When ErOs₃B₂ (P6/mmm) (compare: mixture) is calculated with RPBE against the same mixture, the RPBE formation energy with respect to the mixture of competing phases is 58 meV atom⁻¹. When Hf₂Ti₅Al₁₃ (Pmmm) (compare: mixture) is calculated with RPBE against the same mixture, the RPBE formation energy with respect to the mixture of competing phases is 16 meV atom⁻¹. We ran RPBE against the same mixture on Ag3Te2 (P4/nmm) (compare: mixture) and found that its RPBE formation energy with respect to the mixture of competing phases is 65 meV atom⁻¹. When TiRe₄OsN₂ (P3̄m1) (compare: mixture) is calculated with RPBE against the same mixture, the RPBE formation energy with respect to the mixture of competing phases is 64 meV atom⁻¹.